First-principles data

## boron impurity occupying silicon site 2 in plane 3, surrounded by 4 Si, at an amorphous Ti₀.₅₀Si₀.₅₀ contact on silicon (sample 10)
a tunnelling model on r2SCAN (our DFT code, on VASP's structure) results
log₁₀(ρc in Ω·cm²): -9.21

## Ga substituting for Si in atomic plane 1 of the interface between amorphous Ti₀.₃₃(Si,Ge)0.67 and Si₀.₅Ge₀.₅ (site 1, coordinated by 1 Ge and 3 Si, sample 3)
DFT (r2SCAN) results
dopant-induced volume change ΔV: 0.920 Å3
residual energy E_res after removing the dopant: 0.00058 eV
unsigned residual change in volume following dopant removal: 0.18 Å3

## Ru (10-15) grain boundary with interstitial C at sites 1 and 3 and substitutional O at the tight site
r2SCAN (our DFT code, on a learned potential's structure, mesh ang: 32) results
segregation energy normalized by the number of defects: -1.42 eV
grain boundary energy: -0.103 J m⁻²

## elementary C diffusion step along Si(+1)–O–Si(+4) at crossing 8 (135° Si–O–Si angle) of the model A Si(110)–SiO₂ boundary
PET-MAD (a learned potential) results
formation energy with respect to the atom in crystalline silicon: 2.54 eV
ΔE of the hop: 2.02 eV

## O/Al(1 ML)/Ag(111)
r2SCAN (our DFT code, four layers) results
adsorption energy E_ads of O at 1/4 monolayer: -4.58 eV
adsorption energy E_ads of the O added between 1/4 and 1/2 ML: -4.70 eV
energy of adsorption of additional oxygen from 1/2 up to 1 monolayer coverage: -5.68 eV
Δφ(θ = 1/4 ML): -0.21 eV

## O/Tc(1 ML)/Ru(0001)
PET-MAD (a learned potential) results
adsorption energy E_ads of O at 1/4 monolayer: -4.37 eV
adsorption energy E_ads of the O added between 1/4 and 1/2 ML: -4.23 eV
energy of adsorption of additional oxygen from 1/2 up to 1 monolayer coverage: -3.96 eV
perpendicular O vibrational frequency at 1/4 ML: 520 cm-1

## oxygen on a monolayer of Pt on Pt on Al(111)
the mean of r2SCAN and BEEF-vdW results
adsorption energy E_ads of O at 1/4 monolayer: -1.15 eV
Δφ(θ = 1/4 ML): -0.07 eV
perpendicular O vibrational frequency at 1/4 ML: 440 cm-1
layer inversion energy for the two outermost layers under adsorbed oxygen: 0.00 eV per atom

## oxygen on W(110), after 1000 L of O2 at 350 K
r2SCAN (VASP) results
differential E_ads(O) at final coverage: -3.52 eV
average adsorption energy E_ads per oxygen adatom: -4.00 eV